[r2SCAN+U] triclinic BiVO(PO4) (space group No. 2): highest lattice vibrational frequency = 1111 cm^-1, maximum ω_LO(Γ) = 1110 cm^-1, average phonon frequency ⟨ω⟩ = 426 cm^-1, Θ_D from the first moment of the phonon DOS = 818 K, widest phononic band gap = 323 cm^-1, phonon zero-point energy E_ZP = 79.3 meV/atom
[HSE06 with spin–orbit coupling] Zn3InAlSe6 (space group R3), electrons: Seebeck coefficient (1e+18 cm⁻³ doping, 300 K) = -276 μV K⁻¹, Seebeck coefficient (1e+19 cm⁻³ doping, 300 K) = -108 μV K⁻¹, Seebeck coefficient (1e+20 cm⁻³ doping, 300 K) = -28 μV K⁻¹